formula & symmetry & system & theory & remark & electron affinity [eV] \\
\hline
ordered In0.5Al0.5Sb(11-20) slab & R3m & thickness t = 6.7 Å & HSE06@PBE & - & 4.40 \\
YAgSe2(11-20) slab & P-3m1 & thickness t = 4.0 Å & PBEsol & - & 4.04 \\
ordered In0.2Ga0.8P0.2As0.8(11-20) slab & R3m & thickness t = 8.1 Å & LDA & - & 4.06 \\
BaIn2Te4 & I422 & (100) surface, 8.5 Å film & r2SCAN+D3(BJ)-ATM & - & 3.93 \\
Hf3TiS4Se4 & Pm & sheet, 1 layer & LDA & - & 5.58 \\
double perovskite MgLa2IrO6(010) slab & - & thickness t = 5.6 Å & HSE06 & - & 3.63 \\
C3NH5Br & - & I substituting for Br in a sheet, 25% I & HSE06 & doubtful & 2.61 \\
CaZrO3(11-20) slab & R3c & thickness t = 8.4 Å & PBEsol & - & 2.21 \\